| crystal | theory | smallest bond length between Ti of the adsorbate and Si of the surface [angstrom] | shortest bond between an Ti atom of the adsorbate and an Ti atom of the surface [angstrom] | d_Ti–Cl of the adsorbed species [angstrom] |
|---|---|---|---|---|
| TiCl adsorbed on Si-terminated C54-TiSi2(111) | rev-vdW-DF2 | 2.57 | 2.71 | 2.22 |